Computed values

HISS gives V_As defect in the interface region of HfO2 on GaAs(110) (interface 1, upper (110) surface of GaAs adjoining HfO2: site 7.1 Å within GaAs, bonded to 4 Ga) (remark: one site in one model; shallow levels aren't counted; the defect moves or rebonds away from this site) a stable charge with the Fermi level at the VBM of GaAs of 3 e and a stable charge with the Fermi level at the CBM of GaAs of -3 e.